F₆Rb₂Zr in P3̄m1, no. 164 was studied in rev-vdW-DF2, where its formation energy equals -3.53 eV/atom.